DFT results

We ran DFT-PBE on a 2D form of HfZrSe₄ (ε_biax = +3% in plane) and found that its E_vac − E_CBM is 5.0 eV.